Calculated properties

methylated amorphous SiO2 with 2.8 × 10¹⁴ Si-CH3/cm² and 1.4 × 10¹⁴ OH/cm² (SiOCH model), reaction O-H* + GeCl4 → O-GeCl3* + HCl, 1.45 nm² surface unit cell / rev-vdW-DF2//r2SCAN+rVV10 (remark: r2SCAN+rVV10 missed its lab check on barriers; one patch of a glass that a learned potential made; the slab may have a lower form) / activation barrier (from the adsorbed state): 1.05 eV / transition-state energy (relative to the separated reactants): 0.63 eV
otherwise unpassivated Ge(001)-(2×1), reaction H* + H* → H2(g) (recombinative desorption) at neighbouring atoms of two dimers in one row (Ge-H and Sn-H), surface cell area 2.56 nm² / HSE06-D3(BJ)//r2SCAN+rVV10 (remark: r2SCAN+rVV10 missed its lab check on barriers) / activation barrier: 1.33 eV / reverse barrier (from the adsorbed products): 0.73 eV
otherwise passivated Si(001)-(2×1):Cl surface, reaction GeH3Cl(g) → GeH3* + Cl* (dissociative adsorption) at the two atoms of one dimer (bare Si and bare Si), 2.36 nm² surface cell / HSE06-D3(BJ)//r2SCAN+rVV10 with a ωB97M-V cluster correction (remark: r2SCAN+rVV10 missed its lab check on barriers) / activation barrier (from the adsorbed state): 0.27 eV / transition-state energy (relative to the separated reactants): -0.75 eV / reverse barrier: 2.15 eV
HfSiO4 (amorphous), reaction Hf-O + H2O → Hf-OH + H-O of one molecule with one Hf-O bond, at one 2.01 Å bond in a linkage with Hf–O–Si angle 103°, chosen for a low saddle-point energy, nearest neighbours 6 O for the attacked Hf and 1 Si plus 1 Hf for the leaving O / r2SCAN on r2SCAN+rVV10 geometries (remark: barely checked against measurements; a learned potential made the glass; other bonds change too; probably about 0.2 eV too low, to judge by coupled cluster on molecules; the search is unsure in glasses with a metal; next to no barrier is left with zero-point energy; the attacked bond doesn't fully break) / activation barrier (from the molecule's lowest state beside the bond): 0.05 eV
Re(0001) bearing 8.6 terrace F per nm², etch step *ReO3 + *F → ReO3F(g) (the Re is an adatom, and takes F from the terrace), surface unit cell of 1.05 nm² / RPBE//r2SCAN+rVV10 (remark: not checked against measurements; a higher saddle may lie on the way; other bonds change too) / activation barrier: 0.52 eV / reverse barrier (from the adsorbed products): 0.89 eV / overall barrier (largest rise from any state to a later one, desorption included): 1.15 eV
Si0.5Ge0.5(100) fully covered by OH–Si–Ge–H dimers, with the adsorbates on alternating sides of the row, etch step (*Ge)(*GeH)(*Si)Si(OH) + HCl(g) → (*Ge)(*GeH)SiCl(OH) + *SiH (HCl breaking the Si-Si back bond), target Si bound before the step to O at 1.66 Å, another Si at 2.36 Å and two Ge neighbours at 2.40 and 2.47 Å, 2.36 Å bond severed, in-plane cell area 1.22 nm² / RPBE//r2SCAN+rVV10 (remark: r2SCAN+rVV10 missed its lab check on barriers; a lower path may exist; one random arrangement of the alloy) / activation barrier (from the adsorbed state): 1.59 eV / transition-state energy (relative to the separated reactants): 1.44 eV / reverse barrier: 1.49 eV
amorphous HfO2 with 6.7 OH per nm², reaction O-[C5H13O2Si]* + Hf(NEtMe)4 → O-Hf(NEtMe)3* + [C5H13O2Si]NEtMe* (Hf(NEtMe)4 = tetrakis(ethylmethylamido)hafnium) at a full inhibitor layer of trimethoxy(propyl)silane (bound by Si(nPr)(OMe)3 + H* → SiC5H13O2* + CH4O; 2.5 per nm²), less one molecule per cell,, 1.19 nm² cell / optB88-vdW//r2SCAN+rVV10 (remark: not checked against measurements; an unconfirmed saddle; crowded by its periodic images; one patch of a glass that a learned potential made) / activation barrier (from the adsorbed state): 1.83 eV
OH/NH-covered β-Si3N4(0001), with 6.0 OH nm⁻² and 6.0 NH nm⁻², reaction Hacac → acac* + H* (by O-H scission, opening one of the surface's Si-N bonds; Hacac = acetylacetone (enol)), 1.50 nm² surface unit cell / rev-vdW-DF2//r2SCAN+rVV10 (remark: r2SCAN+rVV10 missed its lab check on barriers; the slab has a lower form) / activation barrier (from the adsorbed state): 2.03 eV / transition-state energy (relative to the separated reactants): 1.33 eV